First-principles data

At the LDA on r2SCAN+rVV10 geometries level, a free-standing brookite TiO2(100) slab with 2 cation layers (indices defined for lattice constants 9.2, 5.4, 5.1 Å, nothing adsorbed) (remark: not checked against measurements; the film left that phase as it relaxed, and what it became depends on the search; these methods wrongly put other TiO2 phases below rutile) shows an energy difference ΔE relative to the bulk tetragonal rutile (P42/mnm) phase of 766.9 meV per cation.